| Crystal | Space group | Method | Remark | Highest Γ-point phonon frequency [1/cm] |
|---|---|---|---|---|
| InAl4N5 | #160 | DFT-r2SCAN | without LO-TO splitting | 867 |